We ran HSE06 on r²SCAN geometries on an O atom (bonded to 1 In and 2 Zn; 3.76 Å from the defect) at an O vacancy (charge +2; the missing O was bonded to 2 In, 1 Ga and 1 Zn; nearest metals Zn at 2.0 Å, In at 2.4 Å, Ga at 2.6 Å, In at 2.8 Å and Zn at 3.2 Å) in amorphous InGaZnO4 (cooled at 3 K/ps) (remark: such values missed their lab check; a learned potential made the glass) and found that its ¹⁷O quadrupolar coupling constant C_Q is 4.37 MHz.